When the orthorhombic CaNiIn2 (010) surface in Cmcm (terminated by Ca over 2 In) is calculated with r2SCAN meta-GGA, the γ_surf is 0.77 J/m^2. We ran r2SCAN meta-GGA on the tetragonal ordered Ba0.5Ca1.5Zn (100) surface in P4mm (terminated by BaCaZn over Ca2Zn) and found that its electron work function is 2.69 eV. We ran r2SCAN with HSE06 band edges on Al_Si in orthorhombic bismuth metasilicate in Cmc21 (remark: further charges may be stable) and found that its unpaired electron count at charge 0 is 1 and its unpaired electron count at charge -1 is 0.00. When the tetragonal ZrNi2P2 (101) surface in I4/mmm (terminated by P over Ni) is calculated with r2SCAN meta-GGA, the electron work function is 5.16 eV. When Br vacancy in Ba2AsSe3Br in Pnma is calculated with DD-RSH-CAM (remark: further charges may be stable), the transition level ε(+1/-1) measured from the VBM is 2.43 eV and the transition level ε(+1/-1) measured down from the CBM is 0.74 eV. When the monoclinic MoSi2O6 (110) surface in C2/c (terminated by O over MoO, from the bulk band edges) is calculated with HSE06 hybrid DFT, the CBM depth below vacuum is 3.89 eV. When the tetragonal Ba9Ge4O (001) surface in I4/m (terminated by Ba9Ge4O over Ba9Ge4O, from the bulk band edges) is calculated with HSE06 hybrid DFT, the CBM depth below vacuum is 2.18 eV. When H_i in monoclinic Rb4ThMo4O16 in C2/c is calculated with r2SCAN with HSE06 band edges, the transition level ε(+1/0) measured from the VBM is 3.33 eV and the transition level ε(+1/0) measured down from the CBM is 1.81 eV.